First-principles data

- NbS<sub>2</sub>, nanosheet: DFT (PBE) mean distance to the nearest neighbour 2.484 Å, height between the outermost atoms 3.079 Å, lattice constant a 3.376 Å, mean distance from the Nb site to its 6 nearest neighbours 2.484 Å